First-principles data

Within PBEsol ΔSCF on r2SCAN+rVV10 geometries, a surface Mo atom (bonded to H, 2 O and 10 Mo; 1.1 Å below the adsorbate-free surface's top heavy atom) beside reacted SiH3(NiPr2) (split into C6H16NSi (on O) and H (on Mo)) on Mo(110) surface with a 1/2 ML (2×1) oxygen overlayer in threefold sites (θ = 0.89 nm⁻²) (remark: its lab check passed, but had no case like this; other products may be lower) is found to have a Mo 3d5/2 core-level binding energy (CLBE, Fermi-level reference, aligned to one measured peak) of 228.13 eV and a XPS chemical shift of Mo 3d5/2 from the substrate component of 0.24 eV.